DFT results

| formula | symmetry | case | method | remark | result |
|---|---|---|---|---|---|
| PtCoNiCuRu4 | I4mm, tetragonal | - | r²SCAN | doubtful | formation energy 0.21 eV atom⁻¹ |
| Mg2RuGa | P63/mmc | (10-10) surface, 14.9 Å film | r²SCAN | - | DOS near EF (about ±0.2 eV) 0.551 states/eV per atom |